DFT results

optB88-vdW gives a neutral W-on-Ni antisite in WCo2Ni (P4/mmm) (32-atom cell) a density of states within about 0.4 eV of the Fermi level of 0.829 states/eV per atom.
DFT (PBEsol) predicts that Cd₅STe₄ (C2/m) has a density of states within about 0.4 eV of the Fermi level of 0.332 states/eV per atom.